First-principles data

HSE06 run on BaAl2Ge2 (I4/mmm), (100) surface, 6.4 Å film (remark: doubtful) finished: DOS within ~0.2 eV of EF = 0.307 states/eV per atom